DFT results

monoclinic ordered Ta0.5Nb0.5Al3(010) surface (space group C2/m), 7.7 Å thick by r²SCAN => density of electronic states g(E) within roughly 0.2 eV on either side of the Fermi level 0.521 states/eV per atom
alpha-quartz SiO2(0001) surface, 5.5 Å thick by r²SCAN => mean nearest-neighbor separation 1.567 Å, geometric slab thickness excluding atomic radii 4.516 Å, closest atom–atom distance 1.514 Å